DFT results

compound; space group; system; functional; remark; result
elementary step Al(CH3O)Cl* + * → AlCl* + CH3O* on Al-terminated Al3Ta(110); -; -; harmonic transition-state theory on r2SCAN+rVV10//rev-vdW-DF2; "the same calculation in rev-vdW-DF2 missed its lab check on barriers; the saddle has no imaginary mode on a rigid slab"; "base-10 logarithm of the forward reaction rate constant in s⁻¹ at 200 °C 3.9; base-10 logarithm of the forward reaction rate constant in s⁻¹ at 300 °C 5.4; base-10 logarithm of the forward reaction rate constant in s⁻¹ at 400 °C 6.5; log10(k_rev/s⁻¹) at 300 °C, per site at unit coverages 12.8"
Cu2O(100) with 5.6 bridging OH per nm² (a model of copper's native oxide); -; tetrakis(tert-butoxo)hafnium adsorbed, 1.43 nm² cell; HSE06-D3(BJ)//r2SCAN+rVV10; "not checked against measurements; crowded by its periodic images; includes a rearrangement of the surface"; adsorption energy of the intact molecule, negative when bound -1.48 eV
melt-quenched amorphous InGaZnO4 (quench rate 270 K/ps); -; "O atom (bonded to 1 In, 1 Ga and 2 Zn; to 1 In, 1 Ga and 1 Zn without the defect; 2.50 Å from the defect) at interstitial H (charge -1; as H on metal; nearest metals Zn at 1.7 Å, In at 1.8 Å, Ga at 2.5 Å, Zn at 3.3 Å and Zn at 3.3 Å)"; r2SCAN meta-GGA; "not checked against measurements; a learned potential made the glass; usually not the lowest form at this charge; without the cell's charged background, about 0.2 eV higher per unit of positive charge; with the core hole its sign may differ"; "initial-state O 1s core-level shift (CLS) from the mean O binding energy in the defect-free film -0.32 eV; initial-state chemical shift of the O 1s XPS binding energy from the same atom's defect-free value -0.04 eV"
reaction CCHCHCHC* + O* → CCHCCHC* + OH* on the Ru(0001) surface; -; -; harmonic transition-state theory on optB88-vdW//rev-vdW-DF2; "the same calculation in rev-vdW-DF2 missed its lab check on barriers; the barrier may be too low, as DFT didn't follow the whole path"; "log10 k_fwd (s⁻¹ per site, unit coverages) at 200 °C -12.7; log10 k_fwd (s⁻¹ per site, unit coverages) at 300 °C -8.1; log10 k_fwd (s⁻¹ per site, unit coverages) at 400 °C -5.0; log10(k_rev/s⁻¹) at 300 °C, per site at unit coverages 2.9"
OH-terminated amorphous HfO2 (6.7 OH nm⁻²); -; "reaction O-H* + MoO2Cl2 → O-MoO2Cl* + HCl at a full inhibitor layer of (dimethylamino)trimethylsilane (bound by SiMe3(NMe2) + H* → SiC3H9* + C2H7N; 2.5 per nm²), in-plane cell area 1.19 nm²"; rev-vdW-DF2//r2SCAN+rVV10; "not checked against measurements; an unconfirmed saddle; one patch of a glass that a learned potential made"; "TS energy relative to separated reactants -0.01 eV; activation energy from the adsorbed state 0.82 eV; ΔE_TS, inhibited minus uninhibited surface, each at its best site 0.79 eV"
α-cristobalite SiO2(101) with single silanols (one OH per surface Si) at 4.9 per nm²; -; "reaction O-SiMe2(NMe2)* + H2O → O-SiMe2(OH)* + HNMe2 (co-reactant's ligand exchange; following O-H* + SiMe2(NMe2)2 → O-SiMe2(NMe2)* + HNMe2; the grafted Si is bonded to one O of the surface), in-plane supercell area 1.63 nm²"; r2SCAN+rVV10; not checked against measurements; "precursor-state adsorption energy before reaction (negative = bound) -0.76 eV; energy change on going from the separated reactants to the separated products -0.19 eV; energy of reaction from isolated reactants to isolated products, at the best site identified -0.47 eV; reaction energy to the adsorbed product state, referenced to the separated reactants, before desorption -0.46 eV; desorption energy E_des (gaseous product) 0.27 eV"
Cu; Fm-3m; (5 3 -1) surface plane, non-reconstructed, misoriented from the (110) plane; DFT (PBEsol); not checked against measurements; γ_surf 1.95 J/m^2
HfI4 adsorbate on a bare germanium (100) substrate, p(2×2) buckled-dimer surface; -; intact molecule, surface coverage 0.78 nm^-2; ωB97M-V//r2SCAN+rVV10; the same calculation in r2SCAN+rVV10 missed its lab check; adsorption energy E_ads (negative = exothermic) -2.09 eV
gas-phase reaction Hf(N(CH3)2)3Cp + cyclo[OSiH2OSiH2] → Hf(OSiH2OSiH2N(CH3)2)(N(CH3)2)2Cp; -; "second reactant: a molecular model of a siloxane ring of two Si; surface modeled: silica"; PW6B95-D3(BJ)//ωB97X-D3(BJ); not checked against measurements; singlet TS enthalpy at 298 K with respect to the isolated reactants (step 2 of 2) -119.1 kJ mol⁻¹
reaction Ti(CH3CH(CH3)O)2* → Ti(CH3CH(CH3)O)(CH3C(CH3)O)* + H* on Si-terminated C49-TiSi2(021) (axes a < c < b); -; -; optB88-vdW//rev-vdW-DF2; "this method puts whole depositions too far uphill; the surface itself rearranges"; surface reaction energy ΔE, each adsorbate in its own cell -0.19 eV
NH3 on the clean SrO-terminated tetragonal SrTiO3(001) surface; -; intact molecule, surface coverage 0.83 nm^-2; r2SCAN+rVV10; the real surface's reconstruction is left out; adsorption energy E_ads (negative = exothermic) -0.74 eV
α-Al2O3; R-3c; germanium atom occupying an aluminum lattice site (Ge_Al), charge -2, spin 1/2, about C3 symmetry, nucleus: Al with 6 O at 1.86 to 1.97 Å, 3.21 Å from the atom with the most spin; PBEsol on HSE06 geometries; "this charge is never the stable one; the isotropic part lacks core polarization"; "²⁷Al Fermi contact coupling A_iso -3.14 MHz; ²⁷Al anisotropic hyperfine constant b (A∥ = a + 2b) 0.56 MHz"
amorphous HfO2 between TiN(001) electrodes with 5.2 more O per nm²; -; "N atom (bonded to 1 C at 1.32 Å, 2 Ti at 2.05 to 2.10 Å and 1 Hf at 2.28 Å; bonded to the added C; 1.2 Å outside the electrode's outer plane) at interstitial C (in the electrode's outer plane) in a stack"; r2SCAN ΔSCF; "atoms' shifts narrowly missed their lab check; one small model of the interface; the stack has a lower, rebuilt form; includes a wider rearrangement of the stack; atoms move off their sites"; "XPS binding energy of N 1s with respect to the Fermi level, calibrated to a single experimental line 396.97 eV; N 1s XPS peak shift on the binding-energy scale, measured from the mean position inside the defect-free electrode -0.32 eV"
gaseous CH2=C=O; -; name: ketene; binary-encounter-Bethe (BEB) theory on Hartree-Fock orbitals with an ωB97M-V threshold; not checked against measurements; "total electron impact ionisation cross-section at 10 eV 0.0319 Å²; total electron impact ionisation cross-section at 12 eV 0.295 Å²; total electron impact ionisation cross-section at 15 eV 0.657 Å²; total electron impact ionisation cross-section at 20 eV 1.45 Å²; total electron impact ionisation cross-section at 30 eV 3.09 Å²; total electron impact ionisation cross-section at 50 eV 4.66 Å²"
layered hexagonal GaN doped with 16.7 cat% Lu, held flat; -; σ = 0, single SQS configuration, Ga40Lu8N48; DFT (PBEsol); not checked against measurements; "lattice constant a 3.411 Å; cell parameter c 4.681 Å"
amorphous MoO3 slab with a surface OH density of 4.1 per nm², modeling the native oxide on molybdenum; -; reaction O-H* + HfCpCl3 → O-Hf(C5H5)Cl2* + HCl (HfCpCl3 = trichloro(cyclopentadienyl)hafnium), in-plane cell area 1.46 nm²; r2SCAN+rVV10; one patch of a glass that a learned potential made; "Bader partial charge on the reacting H atom in the transition-state structure 0.40 e; Bader partial charge on the reacting Hf atom in the transition-state structure 2.44 e; Bader partial charge on the reacting Cl atom in the transition-state structure -0.36 e"
first intermediate in the aqueous cleavage of the Ge-Si bond of Ge(SiH3)(OH)2-SiH3 (a cluster model of SiGe) by HF2⁻ with NH4⁺; -; "3 further explicit waters, etchant at 1 mol/L, its parts already together, associative path; at this point: adduct"; B3LYP-D4/C-PCM; -; "length of the Ge–Si bond to the leaving group 2.390 Å; internuclear separation R(Ge–F) of the new bond 2.290 Å; angle between the newly bound group and the leaving group at the reaction center 80 °"
beta-Ga2O3; C2/m; tungsten atom occupying a gallium lattice site (W_Ga), Ga site surrounded by 6 O atoms averaging 2.00 Å away, m_tot(q = +2) = 1 μB, m_tot(q = +1) = 2 μB; r2SCAN meta-GGA; this method missed its lab check; "(2+/+) thermodynamic transition level above the valence band edge 2.27 eV; (2+/+) thermodynamic transition level below the conduction band edge 0.76 eV"
aqueous [VF3(H2O)3]⁺; -; octahedral, doublet; ωB97M-V/SMD//B3LYP-D4 with no outer waters; -; "HOMO energy -11.794 eV; LUMO energy (may be a diffuse state) -2.100 eV; implicit solvation energy -350.7 kJ mol⁻¹; dipole moment about the center of mass 8.09 D"
the aqueous reaction H2O + GeH2F(SiH3) → H2 + GeHF(OH)(SiH3); -; undissociated molecules at 1 mol/L in pure water, no explicit solvent; ωB97M-V/C-PCM//B3LYP-D4; checked against only a few measurements; ΔG at 25 °C -25.1 kJ mol⁻¹
a-InZnO (In:Zn = 1:3); -; "O atom (bonded to 1 In and 3 Zn; 3.24 Å from the defect) at an O vacancy holding one H (charge +1; as H on metal; the missing O was bonded to 2 In and 2 Zn; nearest metals Zn at 1.8 Å, Zn at 2.3 Å, In at 2.5 Å, In at 2.6 Å and Zn at 2.8 Å)"; HSE06 on r2SCAN geometries; "such values missed their lab check; a learned potential made the glass"; ¹⁷O C_Q -1.91 MHz
RP-structured Sr2TiO4; -; (001) film at +2% biaxial strain, space group Fmm2, the ideal Ruddlesden-Popper cell's axes a ≤ b; DFT (PBEsol); "not checked against measurements; functionals disagree on whether it's polar"; "mean Ti polar displacement ⟨u_a⟩ 0.044 Å; mean polar off-centring of titanium along the b axis 0.044 Å; average polar displacement of Ti along c 0.000 Å"
acetic acid adsorbed on Co(0001), with a full layer of H in fcc hollows; -; intact molecule, surface coverage 1.19 nm^-2; r2SCAN+rVV10; not checked against measurements; adsorption energy E_ads (negative = exothermic) -0.36 eV
bare Mo(110) slab; -; "surface Mo atom (bonded to 10 Mo, and to 2 C of the adsorbate; 0.1 Å above the adsorbate-free surface's top heavy atom; one of 2 alike) beside intact adsorbed Pt(MeCp)Me3, θ = 0.89 nm⁻²"; r2SCAN ΔSCF on r2SCAN+rVV10 geometries; "its lab check passed, but had no case like this; partly dissociated, with a bond stretched by over 18%"; "Fermi-referenced Mo 3d5/2 XPS binding energy calibrated to a single measured peak 227.78 eV; Mo 3d5/2 BE shift from the substrate signal -0.12 eV; Mo 3d5/2 BE shift from the substrate line (initial-state part only) 0.02 eV; relaxation contribution to the Mo 3d5/2 chemical shift with respect to the substrate peak -0.14 eV"
Si(100) 2×1 with both atoms of every dimer bearing one H; -; "etch step (*Si)2SiCl2 + HCl(g) → (*Si)SiCl3 + *SiH (HCl breaking the Si-Si back bond; once the site has reacted with 1 HCl), 1.18 nm² slab cell"; transition-state theory on HSE06-D3(BJ)//r2SCAN+rVV10; "r2SCAN+rVV10 missed its lab check on barriers; a higher saddle may lie on the way; a lower path may exist; other bonds change too"; "log10 of the pseudo-first-order rate constant in s⁻¹ per free site, from the gas at 1 Torr and 25 °C -25.4; log10 of the pseudo-first-order rate constant in s⁻¹ per free site, from the gas at 1 Torr and 250 °C -13.2; log10 of the pseudo-first-order rate constant in s⁻¹ per free site, from the gas at 1 Torr and 600 °C -6.6; log10 of the unimolecular rate constant in s⁻¹ at 25 °C, adsorbed state to transition state -19.6; log10 of the unimolecular rate constant in s⁻¹ at 250 °C, adsorbed state to transition state -6.1"
RuCp2 adsorbed on bare TiN(100); -; coverage 0.86 per nm², intact; r2SCAN+rVV10; -; "adsorption-induced deformation energy of the surface 0.03 eV; energy cost of distorting the adsorbate from its free geometry to its adsorbed geometry 0.00 eV; interaction energy of the deformed adsorbate and surface -0.77 eV; E_c^nl contribution to E_ads -0.48 eV"
gas-phase reaction Hhfac → hfac + H; -; Hhfac: hexafluoroacetylacetone (enol), hfac: hexafluoroacetylacetonate; a collision-limit estimate on ωB97M(2)//PBE0-D3(BJ) with Lindemann falloff; not checked against measurements; log₁₀ k_ub (s⁻¹), upper bound at T = 300 °C and p(N2) = 100 Pa -20.6
B3 AlSb; -; nitrogen atom occupying an antimony lattice site (N_Sb), with 1 × 10²⁰ cm⁻³ of charge-neutral defects; HSE06 (partly with r2SCAN force constants) + T-matrix and Boltzmann transport; the same calculation in r2SCAN missed its lab check; "average phonon-defect relaxation rate 1/τ at 0.5 THz, mass mismatch only 0.046 ns⁻¹; average phonon-defect relaxation rate 1/τ at 1 THz, mass mismatch only 0.73 ns⁻¹; average phonon-defect relaxation rate 1/τ at 1.5 THz, mass mismatch only 4.1 ns⁻¹; average phonon-defect relaxation rate 1/τ at 2 THz, mass mismatch only 16 ns⁻¹; average phonon-defect relaxation rate 1/τ at 3 THz, mass mismatch only 72 ns⁻¹"
product complex of the gas-phase silylation Rh(cod)Cp + SiH4 → Rh(SiH3)(cod) + CpH; -; "singlet; cod: 1,5-cyclooctadiene"; ωB97M-V//ωB97X-D3(BJ); not checked against measurements; relative enthalpy ΔH at 298 K (isolated reactants taken as zero) 34.0 kJ mol⁻¹
the reaction CH3NH* → CH3* + NH* on Al-terminated Al3Ti(110); -; -; RPBE//rev-vdW-DF2; not checked against measurements; surface reaction energy ΔE, each adsorbate in its own cell -0.31 eV
Σ59 (553)[1-10] symmetric tilt grain boundary in CsCl-type NiAl; -; -; DFT (PBEsol); not checked against measurements; ideal work of separation 3.38 J/m^2
wurtzite AlN; P63mc; Ge on N's site, net spin 3 μB at charge +2 and 2 μB at charge +1; DD-r2SCAN; such values missed their lab check; "vertical photoluminescence energy for electron capture at charge +2 3.62 eV; vertical optical transition energy for electron ionization at q = +1 5.17 eV; E_em for hole capture at q = +1 (vertical, if radiative) 1.47 eV; vertical photoionization energy for hole emission from charge state +2 3.03 eV"